First-principles data

Formula; Case; Theory; Remark; p-type Schottky barrier height (Fermi level to oxide VBM) [eV]
a-HfO2 sandwiched between two W(110) electrodes; interface-1; DFT (PBEsol); "one small model of the interface; the same calculation in HSE06 failed its lab check on electron barriers"; 2.88
a stack of orthorhombic Hf0.5Zr0.5O2 between TiN(111) electrodes; interface 2; r2SCAN meta-GGA; "one small model of the interface; the same calculation in HSE06 failed its lab check on electron barriers"; 3.90
a stack of monoclinic HfO2(001) between Ti3AlC(001) electrodes; interface 1; r2SCAN meta-GGA; "one small model of the interface; the same calculation in HSE06 failed its lab check on electron barriers"; 4.02
metal–insulator–metal stack of a-Al2O3 between W(110) electrodes, with 6.2 more O atoms per nm²; interface-2; LAK; "one small model of the interface; the same calculation in HSE06 failed its lab check on electron barriers"; 3.23
a stack of amorphous Al2O3 between TiN(001) electrodes with 5.2 more O per nm²; interface 2; r2SCAN meta-GGA; "one small model of the interface; the same calculation in HSE06 failed its lab check on electron barriers"; 2.39
stack of monoclinic HfO2(010) between TiN(001) electrodes with 3.7 more O per nm²; interface-1; DFT (PBEsol); "one small model of the interface; the same calculation in HSE06 failed its lab check on electron barriers"; 2.50
a-Al2O3 sandwiched between two Pt(111) electrodes; interface-1; DFT (PBEsol); "one small model of the interface; the same calculation in HSE06 failed its lab check on electron barriers"; 1.46
a stack of amorphous HfO2 between TaN(001) electrodes with 4.8 more O per nm²; interface 1; r2SCAN meta-GGA; "one small model of the interface; the same calculation in HSE06 failed its lab check on electron barriers"; 3.12
a stack of monoclinic HfO2(010) between Pt(111) electrodes; interface 1; DFT (PBEsol); "one small model of the interface; the same calculation in HSE06 failed its lab check on electron barriers"; 2.05
metal–insulator–metal stack of a-Al2O3 between Mo(110) electrodes, with 6.2 more O atoms per nm²; interface-1; DFT (PBEsol); "one small model of the interface; the same calculation in HSE06 failed its lab check on electron barriers"; 2.60
stack of monoclinic ZrO2(010) between TiN(001) electrodes; interface-2; r2SCAN meta-GGA; "one small model of the interface; the same calculation in HSE06 failed its lab check on electron barriers"; 3.80
TiN(001)/amorphous Ta2O5/TiN(001) MIM structure; interface-1; HSE06 hybrid DFT; "one small model of the interface; this method failed its lab check on electron barriers"; 4.25
a stack of amorphous Al2O3 between TaN(001) electrodes with 4.8 more O per nm²; interface 2; HSE06 hybrid DFT; "one small model of the interface; this method failed its lab check on electron barriers"; 3.34
a-HfO2 sandwiched between two Ru(0001) electrodes; interface-1; r2SCAN meta-GGA; "one small model of the interface; the same calculation in HSE06 failed its lab check on electron barriers"; 2.58